Computed values

formula  space group  system  method  remark  result
nickel monosilicide (NiSi)  Pnma, no. 62  isolated 1.67 nm thick (001) slab, 24 atomic layers, both faces Si-terminated and cut 0.59 Å above the next Ni layer  RPBE on rescaled r2SCAN geometries  this method missed its lab check on elements' work functions  work function Φ 4.42 eV
SiCl adlayer on the Si-terminated RhSi(011) surface (MnP-type structure, axes b < a < c)  -  1.58 nm² cell  rev-vdW-DF2  -  work function of the adsorbate-covered surface at 0.6 per nm² 4.94 eV; mean Bader charge per adsorbate at 0.6 per nm² 0.30 e; work function of the adsorbate-covered surface at 2.5 per nm² 5.11 eV; mean Bader charge per adsorbate at 2.5 per nm² 0.32 e; work function of the adsorbate-covered surface at 5.1 per nm² 5.20 eV; mean Bader charge per adsorbate at 5.1 per nm² 0.32 e